Computed values

Calculations on Bi₄Sn₄MgY₄Li₃ [#111] with r2SCAN+rVV10, for its lowest face yield a surface energy γ of 0.85 J m⁻² and a work function of 3.89 eV.